B1 MgO, vacant magnesium site neighboring substitutional nitrogen on the oxygen site, charge 0, spin 1/2, about Cs symmetry, nucleus: Mg with 5 O at 2.00 to 2.15 Å, 2.55 Å from the atom with the most spin; PBEsol on HSE06 geometries (remark: this charge is never the stable one; the isotropic part lacks core polarization); ²⁵Mg Fermi contact term a_iso -0.03 MHz; anisotropic ²⁵Mg hyperfine coupling constant b (A∥ = a + 2b) -0.33 MHz
anatase (TiO₂), substitutional magnesium on the titanium site neighboring substitutional fluorine on the oxygen site, charge 0, spin 1/2, about C2v symmetry, nucleus: Mg with 5 O at 2.03 to 2.17 Å and 1 F at 2.08 Å, part of the defect, 2.17 Å from the atom with the most spin; r2SCAN on HSE06 geometries (remark: this charge is never the stable one; the isotropic part lacks core polarization); ²⁵Mg Fermi contact term a_iso 1.49 MHz; anisotropic ²⁵Mg hyperfine coupling constant b (A∥ = a + 2b) -0.22 MHz
4H-SiC (P63mc), B on Si's site next to Mg on Si's site, 4H polytype, charge -1, spin 1, on the quasi-cubic site of Si and the quasi-cubic site of Si, about C1 symmetry, nucleus: Mg with 4 C at 2.08 to 2.16 Å, part of the defect, 2.16 Å from the atom with the most spin; hybrid DFT (HSE06) (remark: the ground state is unsure; the isotropic part lacks core polarization); ²⁵Mg Fermi contact term a_iso 2.80 MHz; anisotropic ²⁵Mg hyperfine coupling constant b (A∥ = a + 2b) 1.77 MHz
monoclinic InGaZnO₄ (P2/m, No. 10), substitutional magnesium on the zinc site neighboring substitutional lithium on the zinc site, Ga and Zn ordered in rows, charge 0, spin 1/2, about C1 symmetry, nucleus: Mg with 5 O at 1.97 to 2.17 Å, part of the defect, 4.1 Å from the atom with the most spin; PBEsol on HSE06 geometries (remark: the isotropic part lacks core polarization); ²⁵Mg Fermi contact term a_iso 0.20 MHz; anisotropic ²⁵Mg hyperfine coupling constant b (A∥ = a + 2b) -0.06 MHz
monoclinic Ga₂O₃, substitutional sulfur on the oxygen site neighboring substitutional magnesium on the gallium site, charge 0, spin 1/2, on the O site with 3 Ga at a mean 1.91 Å and the Ga site with 6 O at a mean 2.00 Å, about C1 symmetry, nucleus: Mg with 5 O at 1.97 to 2.14 Å and 1 S at 2.55 Å, part of the defect, 2.55 Å from the atom with the most spin; hybrid DFT (HSE06) (remark: this charge is never the stable one; the isotropic part lacks core polarization); ²⁵Mg Fermi contact term a_iso -1.73 MHz; anisotropic ²⁵Mg hyperfine coupling constant b (A∥ = a + 2b) -0.92 MHz
alpha-Al2O3 (R-3c), Mg on Al's site next to Zn on Al's site, charge 0, spin 1, about C1 symmetry, nucleus: Mg with 6 O at 1.93 to 2.07 Å, part of the defect, 1.99 Å from the atom with the most spin; DD-PBE0 on HSE06 geometries (remark: the isotropic part lacks core polarization); ²⁵Mg Fermi contact term a_iso 1.92 MHz; anisotropic ²⁵Mg hyperfine coupling constant b (A∥ = a + 2b) 0.14 MHz
alpha-GaN, substitutional magnesium on the gallium site neighboring substitutional iron on the gallium site, charge -1, spin 5/2, about Cs symmetry, nucleus: Mg with 4 N at 2.03 to 2.05 Å, part of the defect, 3.16 Å from the atom with the most spin; r2SCAN on HSE06 geometries (remark: the isotropic part lacks core polarization); ²⁵Mg Fermi contact term a_iso -0.39 MHz; anisotropic ²⁵Mg hyperfine coupling constant b (A∥ = a + 2b) -0.16 MHz
BN (F-43m), C on N's site next to Mg on B's site, charge -1, spin 1/2, about C3v symmetry, nucleus: Mg with 3 N at 1.83 Å and 1 C at 1.88 Å, part of the defect, 1.88 Å from the atom with the most spin; PBEsol on HSE06 geometries (remark: the isotropic part lacks core polarization); ²⁵Mg Fermi contact term a_iso -29.6 MHz; anisotropic ²⁵Mg hyperfine coupling constant b (A∥ = a + 2b) -6.68 MHz
m-HfO₂, substitutional sulfur on the oxygen site neighboring substitutional magnesium on the hafnium site, charge -1, spin 1/2, on the O site with 3 Hf at a mean 2.08 Å, about C1 symmetry, nucleus: Mg with 4 O at 1.95 to 2.21 Å and 1 S at 2.36 Å, part of the defect, 2.36 Å from the atom with the most spin; hybrid DFT (HSE06) (remark: this charge is never the stable one; the isotropic part lacks core polarization); ²⁵Mg Fermi contact term a_iso -0.83 MHz; anisotropic ²⁵Mg hyperfine coupling constant b (A∥ = a + 2b) -0.45 MHz
cubic diamond (C), substitutional silicon atom neighboring a substitutional magnesium atom, charge +1, spin 1/2, about Cs symmetry, nucleus: Mg with 9 C at 1.82 to 2.12 Å and 1 Si at 2.23 Å, part of the defect, 1.85 Å from the atom with the most spin; PBEsol on HSE06 geometries (remark: probably depends on the cell's size; the isotropic part lacks core polarization); ²⁵Mg Fermi contact term a_iso 0.28 MHz; anisotropic ²⁵Mg hyperfine coupling constant b (A∥ = a + 2b) -1.51 MHz
monoclinic ZrO2 (P21/c), Mg on Zr's site next to Y on Zr's site, charge 0, spin 1/2, about C1 symmetry, nucleus: Mg with 6 O at 1.98 to 2.30 Å, part of the defect, 2.3 Å from the atom with the most spin; PBEsol on HSE06 geometries (remark: the isotropic part lacks core polarization); ²⁵Mg Fermi contact term a_iso 0.14 MHz; anisotropic ²⁵Mg hyperfine coupling constant b (A∥ = a + 2b) -0.27 MHz
β-Si3N4 (P63/m), Al on Si's site next to Mg on Si's site, charge 0, spin 1/2, about C1 symmetry, nucleus: Mg with 4 N at 1.91 to 2.05 Å, part of the defect, 2.05 Å from the atom with the most spin; PBEsol on HSE06 geometries (remark: the isotropic part lacks core polarization); ²⁵Mg Fermi contact term a_iso 1.63 MHz; anisotropic ²⁵Mg hyperfine coupling constant b (A∥ = a + 2b) -0.10 MHz
bixbyite In₂O₃, substitutional magnesium on the indium site neighboring substitutional aluminum on the indium site, charge 0, spin 1/2, on the In site with 6 O at a mean 2.18 Å and the In site with 6 O at a mean 2.19 Å, about C1 symmetry, nucleus: Mg with 5 O at 2.01 to 2.28 Å, part of the defect, 2.6 Å from the atom with the most spin; DD-PBE0 on HSE06 geometries (remark: a lower, rearranged state exists; the isotropic part lacks core polarization); ²⁵Mg Fermi contact term a_iso 3.66 MHz; anisotropic ²⁵Mg hyperfine coupling constant b (A∥ = a + 2b) -0.16 MHz